Mg2Cd2SeTe3 (space group Fmm2) by evGW0@r2SCAN -> calculated band gap 2.66 eV
Na2AuBi (space group Cmcm) by HISS -> calculated lowest direct band-gap energy E_dir 0.797 eV
CoB (space group P63/mmc) by DFT (PBEsol) -> phonon-limited basal-plane resistivity at 300 K 8.152 micro-ohm cm, ρph(300 K) along c 4.682 micro-ohm cm, e-ph coupling constant 0.119, electron MFP at 300 K 22.78 nm; vs lab value: CoB (Pnma): resistivity = 76 μΩ cm (298 K)
Au2Ag2SnSb (space group I4mm) by r2SCAN meta-GGA -> lowest q = 0 optical phonon frequency ν_opt (minus sign if imaginary) 36.36 cm⁻¹
LuScAs2O8 (space group I-4) by r2SCAN meta-GGA -> direction-averaged hole mass mh (harmonic mean) 1.748 m0, highest Γ-point phonon frequency of the simulation cell 819.4 cm⁻¹, energy of mixing ΔE_mix (reference states: LuAsO4 and ScAsO4, both in space group I41/a) 7.612 meV per atom
Nb2Se (space group P4/nmm) by HISS -> density of electronic states g(E) within roughly 0.4 eV on either side of the Fermi level 0.440 states/eV per atom
CaNb2Ru3 (space group P4/mmm) by DFT (PBEsol) (remark: without LO-TO splitting) -> highest-frequency Γ mode without LO–TO splitting 260 cm⁻¹
HfZr2Co6Sn3 (space group Immm) by HSE06 hybrid DFT -> atomic volume 15.5 Å^3/atom
cubic CaNbO3 by HSE06 hybrid DFT -> calculated band gap 0.00 eV
half-Heusler MgPtSn by PBEsol+SOC -> C44 36.25 GPa, VRH Poisson's ratio 0.346, longitudinal wave velocity of the polycrystalline aggregate 4.042 km s⁻¹, isotropic aggregate VS 1.961 km s⁻¹, Debye temperature from elastic constants 239.5 K
ZrTiSe2S4 (space group Pm) by HSE06+D3(BJ) -> atomic volume 19.4 Å^3/atom
2H-AgAlO2 by GW (G₀W₀@LDA) -> calculated lowest direct band-gap energy E_dir 4.190 eV
NbMoCN (space group R3m) by PET-OMat-S (machine-learned potential) -> lowest q = 0 optical phonon frequency ν_opt (minus sign if imaginary) 161.1 cm⁻¹
Ti2SnN (space group P63/mmc) by HSE06 hybrid DFT -> enthalpy of formation -1.13 eV per atom
InGa3P3As (space group R3m) by DFT (PBEsol) -> atomic volume 22.0 Å^3/atom
Al2PSb (space group Pmc21), -1.2% uniaxial strain along [001] by DFT (PBEsol) -> atomic volume 24.3 Å^3/atom
CsCuCdS2 (space group Cmme) by HSE06 hybrid DFT -> calculated band gap 3.11 eV
PdCd2 (space group P-3m1) by DFT (PBEsol) -> atomic volume 18.1 Å^3/atom
MgHfIrZn (space group F-43m) by optB88-vdW (remark: without LO-TO splitting) -> highest-frequency Γ mode without LO–TO splitting 271 cm⁻¹
Tl2InH3F6 (space group C2/m) by HSE06 hybrid DFT -> calculated band gap 3.51 eV
Cd2AsI (space group I-42d), at 2 GPa by HSE06 hybrid DFT -> lowest q = 0 optical phonon frequency ν_opt (minus sign if imaginary) 25.13 cm⁻¹
MoSe3 (space group P6322) by r2SCAN meta-GGA -> mass density 5.919 g/cm3, a-axis lattice constant 6.299 Å, lattice parameter c 5.435 Å
Mg2TaO3 (space group C2/m) by LAK (remark: doubtful: it includes the strain energy of another functional's geometry) -> enthalpy of formation -2.18 eV per atom
CaScCu2Pb2 (space group P-3m1) by DFT (PBEsol) -> atomic volume 21.4 Å^3/atom
Ba3SrBi2O (space group Immm) by r2SCAN+rVV10 -> atomic volume 35.3 Å^3/atom
Mg2CdO3 (space group Immm) by OFR2 -> atomic volume 10.7 Å^3/atom
NaLi3Be2S4 (space group Cm) by r2SCAN meta-GGA -> calculated band gap 4.60 eV
Ti2N2O (space group Cmc21) by MACE-MPA-0 (machine-learned potential) -> Debye temperature from elastic constants 398.3 K
Ag2PbTiS2Se2 (space group C2), cell parameters taken from Ag2PbSnS2Se2 by r2SCAN meta-GGA (remark: without LO-TO splitting) -> highest-frequency Γ mode without LO–TO splitting 370 cm⁻¹
HfFeIrIn (space group F-43m) by HSE06 hybrid DFT -> K0 199 GPa
NaBeAs (space group P-6m2) by DFT (PBEsol) -> lowest q = 0 optical phonon frequency ν_opt (minus sign if imaginary) 124.3 cm⁻¹
AlIn3P2AsSb (space group P1), uniaxial [010] strain of +2% by DFT (PBEsol) -> lowest q = 0 optical phonon frequency ν_opt (minus sign if imaginary) 54.87 cm⁻¹